{"compound": "PdAu (001) surface", "space_group": "P2/m", "system": "18.4 Å thick film", "method": "GGA-PBEsol", "⟨dNN⟩ [Å]": 2.788, "separation of the film's two opposite outermost atomic planes [Å]": 16.14, "shortest interatomic distance [Å]": 2.782}
{"compound": "ScGaAl2N4", "space_group": "P3m1", "system": "neutral point defect Al_Ga, 32-atom simulation cell, with respect to the elemental phases", "method": "GGA-PBE", "remark": "doubtful: it includes the strain energy of another functional's geometry", "formation energy [eV]": -1.98}
{"compound": "RuIrNiSi6 (100) surface", "space_group": "Imm2", "system": "3.9 Å thick film", "method": "GGA-PBEsol", "γ_surf [J m-2]": 1.52}
{"compound": "Pt5AlP", "space_group": "P4/mmm", "system": "neutral point defect v_Al, 28-atom simulation cell, with respect to the elemental phases", "method": "GGA-PBEsol", "formation energy [eV]": 3.69}
{"compound": "InGaAl2N4 (11-20) surface", "space_group": "P3m1", "system": "8.1 Å thick film", "method": "GGA-PBEsol", "electron affinity [eV]": 4.16}
{"compound": "zinc-blende SiC", "method": "rSCAN", "remark": "doubtful: it includes the strain energy of another functional's geometry", "mixing energy relative to C and Si in the Fd-3m structure [meV atom⁻¹]": -313.3}
{"compound": "WMo2CrN4 (11-20) surface", "space_group": "P-3m1", "system": "4.2 Å thick film", "method": "r2SCAN meta-GGA", "remark": "doubtful", "E_vac − EF [eV]": 4.09}
{"compound": "In2AlP3", "space_group": "P-3m1", "system": "neutral point defect v_P (next to 3 Al and 3 In), 24-atom simulation cell, with respect to the elemental phases", "method": "vdW-DF-cx", "remark": "doubtful: it includes the strain energy of another functional's geometry", "formation energy [eV]": 0.61}
{"compound": "β-Ge3N4 (0001) surface", "system": "6.1 Å thick film", "method": "GGA-PBE", "electron affinity [eV]": 4.92}
{"compound": "Pt2Mo-type MoNi2 (001) surface", "system": "3.8 Å thick film", "method": "GGA-PBEsol", "γ_surf [J m-2]": 3.03}
{"compound": "TiMoN2", "space_group": "P-3m1", "system": "(10-10) surface, 4.9 Å film", "method": "r2SCAN+SOC", "density of states within about 0.2 eV of the Fermi energy [states/eV per atom]": 0.468}
{"compound": "Y2BiO2", "space_group": "I4/mmm", "system": "(101) surface, 11.1 Å film", "method": "DFT-LDA", "remark": "doubtful", "density of states within about 0.2 eV of the Fermi energy [states/eV per atom]": 0.098}
{"compound": "ZrN", "space_group": "P-3m1", "system": "point defect S_N, on 1 of 18 sublattice sites", "method": "GGA-PBEsol", "density of states within about 0.4 eV of the Fermi energy [states/eV per atom]": 0.400}
{"compound": "SnGe3 (11-20) surface", "space_group": "R3m", "system": "H-terminated 8.3 Å slab", "method": "GGA-PBE", "electron affinity [eV]": 3.68}
{"compound": "MgAlInTiN4", "space_group": "P3m1", "method": "GGA-PBEsol", "hole effective mass (harmonic mean over directions) [m0]": 0.582, "Hill-averaged shear modulus GH [GPa]": 61.96, "Young's modulus (Voigt–Reuss–Hill average) [GPa]": 165.5, "largest normal-mode wavenumber at the simulation cell's Brillouin-zone center [cm^-1]": 672.8, "alloy formation enthalpy from the P-6m2 parent compounds MgIn2TiN4 and MgAl2TiN4 [meV atom⁻¹]": 23.31, "polycrystalline Poisson's ratio ν (Hill average)": 0.336}
{"compound": "Ga4SbAs3", "space_group": "P-43m", "method": "r2SCAN meta-GGA", "theoretical Vickers hardness (Hv, empirical model) [GPa]": 6.532, "speed of sound (longitudinal, polycrystalline) [km s⁻¹]": 4.817, "polycrystalline transverse sound velocity [km s⁻¹]": 2.841, "ΘD (elastic) [K]": 323.9}
{"compound": "In3AlO6", "space_group": "R3", "system": "neutral point defect v_In (site 2 of 3), 40-atom simulation cell, with respect to the elemental phases", "method": "MACE-MPA-0 (machine-learned potential)", "formation energy [eV]": 6.95}
{"compound": "Cd3SSe2", "space_group": "R3", "system": "point defect As_S (site 2 of 2), on 1 of 4 sublattice sites", "method": "MACE-MPA-0 (machine-learned potential)", "ΔE_sub [eV]": 1.30}
{"compound": "L12 MnPt3", "space_group": "Pm-3m", "system": "neutral point defect v_Mn, 32 atoms per supercell", "method": "GGA-PBE", "average nearest-neighbor outward relaxation at the defect site [Å]": -0.027, "largest host-atom relaxation distance [Å]": 0.027}
{"compound": "geikielite (MgTiO3)", "system": "(11-20) surface, 10.2 Å thick film", "method": "GGA-PBEsol", "valence band maximum below the vacuum level [eV]": 6.68}
{"compound": "Fe4Co (100) surface", "space_group": "C2/m", "system": "3.5 Å thick film", "method": "GGA-PBEsol", "remark": "doubtful", "E_vac − EF [eV]": 4.73}
{"compound": "Ga3Al2As2Sb3 (010) surface", "space_group": "Cm", "system": "8.4 Å thick film", "method": "DFT-LDA", "electron affinity [eV]": 4.18}
{"compound": "ZrTi3Se8", "system": "isolated sheet", "method": "MACE-MPA-0+D3(BJ) (machine-learned potential)", "enthalpy of formation [eV per atom]": -1.06}
{"compound": "NaBi3", "space_group": "Pm-3m", "method": "GGA-PBEsol", "mean atomic volume [Å^3/atom]": 29.2}